Computed values

Q: What does r2SCAN give for LiCeNp2Se4 (P2/m)?
A: The sizes of spin moments (with spin-orbit coupling, Ce) is 1.09 μB and the net spin moment (with spin-orbit coupling) is 9.44 μB per formula unit.

Q: What does r2SCAN give for SrIrO3 (Cmcm, no. 63)?
A: The electrons per atom (filled shells, Ir 5d) is 6.8, the band centre from the Fermi level (filled shells, Ir 5d) is -3.60 eV, the electrons per atom (filled shells, O 2p) is 5.0 and the band centre from the Fermi level (filled shells, O 2p) is -4.34 eV.

Task: estimate the r2SCAN result for ScMg5 (Cmmm, no. 65).
Answer: elastic constant (C11) 47.4 GPa, elastic constant (C12) 46.4 GPa, elastic constant (C13) 34.9 GPa, elastic constant (C22) 52.0 GPa, elastic constant (C23) 27.8 GPa and elastic constant (C33) 70.0 GPa

Q: What does r2SCAN give for Co3Si (I4/mcm, no. 140)?
A: The nearest neighbours (Co–Si) is 2.35 Å.

Q: What does r²SCAN+U give for Ra2La2Mn4O11 (Cmmm)?
A: The electron mass (along c) is 0.23 m_e, the electron mass (along a) is 2.2 m_e and the electron mass (along b) is 41 m_e.

Task: estimate the r2SCAN result for Y12Ni5Ga (Immm, no. 71).
Answer: mean Bader basin volume (Y) 21.5 Å³, mean Bader basin volume (Ni) 27.7 Å³ and mean Bader basin volume (Ga) 42.0 Å³

Task: estimate the r²SCAN+U result for BaYFe2O5 (P4/mmm).
Answer: electrons per atom (filled shells, O 2p) 5.1 and band centre from the valence band top (filled shells, O 2p) -4.15 eV

Q: What does r²SCAN+U give for CoGaRhO4 (P4122, no. 91)?
A: The electron mass (in the ab plane) is 0.87 m_e and the electron mass (along c) is 15 m_e.

Q: What does r2SCAN give for Nb2FeRuSb2 (Pm, no. 6)?
A: The elastic constant (C46) is -11.1 GPa.

Q: What does r²SCAN+rVV10 give for Tl4As (P4/nbm, no. 125)?
A: The width of hyperbolic range is 0.00 eV and the mean interband ε2 from 800 to 2500 nm is 40.

Task: estimate the HSE06 result for K3AgCu2Cl8 (P-3m1, no. 164).
Answer: theoretical band gap 0.00 eV

Q: What does r²SCAN+rVV10 give for AuSbPo (C2/c, no. 15)?
A: The field gradient Vzz (Sb) is -13.5 ×10²¹ V/m², the field gradient's asymmetry (Sb) is 0.89, the quadrupole coupling size (Sb) is 177 MHz, the highest NQR line (Sb) is 47.7 MHz, the field gradient Vzz (Po) is 49.4 ×10²¹ V/m² and the field gradient's asymmetry (Po) is 0.52.

Task: estimate the r2SCAN result for Sc3Cu4Ge2 (P-62m).
Answer: colour CIELAB (L*) 76, colour CIELAB (a*) 1, colour CIELAB (b*) 0.00 and colour CIELAB (C*) 1

Task: estimate the r2SCAN result for CrRh8 (I4/mmm, no. 139).
Answer: formation energy -0.07 eV/atom

Q: What does r2SCAN give for Na2RhCuH6 (P-3m1, no. 164)?
A: The distance to the next valence band is 0.00 eV.

Task: estimate the r2SCAN result for GaPu3S6 (Cmc21, no. 36).
Answer: mean Bader basin volume (Ga) 12.9 Å³, mean Bader basin volume (Pu) 20.7 Å³ and mean Bader basin volume (S) 28.0 Å³

Q: What does r2SCAN give for Y3SnS6 (Cmc21, no. 36)?
A: The nearest neighbours (Sn–S) is 2.52 Å and the nearest neighbours (Y–S) is 2.71 Å.

Task: estimate the r2SCAN result for TiNi3 (P63/mmc, no. 194).
Answer: unscreened plasma energy of free electrons 2.26 eV, least unscreened plasma energy over polarisations 2.08 eV, lowest plasmon 11.50 eV, sunlight absorbed by an opaque piece 37 %, daylight through a 10 nm film 9 % and width of hyperbolic range 0.00 eV

Task: estimate the r²SCAN+rVV10 result for ScHf3Te8 (R-3m, no. 166).
Answer: states at Fermi level with spin-orbit coupling 0.20 per eV per atom

Q: What does r2SCAN give for ThIr2Zn2 (P4/mmm)?
A: The mean Bader basin volume (Th) is 20.8 Å³, the mean Bader basin volume (Ir) is 22.2 Å³ and the mean Bader basin volume (Zn) is 13.5 Å³.

Q: What does r²SCAN+U give for Sn3MoF9 (Cc)?
A: The hole mass (at 7° from the normal to the bc plane) is 6.2 m_e, the hole mass (at 7° from c) is 12 m_e and the hole mass (along b) is 19 m_e.

Task: estimate the r²SCAN+rVV10 result for C12H7Br3O (P-1, no. 2).
Answer: bulk modulus 10 GPa

Task: estimate the HSE06 result for CeMo2SbO9 (C2/c, no. 15).
Answer: theoretical band gap 2.75 eV

Task: estimate the r2SCAN result for NdAg2Ge2 (I4/mmm).
Answer: absorption of a small sphere in water (400 to 700 nm) 17 μm²/μm³ and absorption of a small sphere in water (700 to 1350 nm) 6.3 μm²/μm³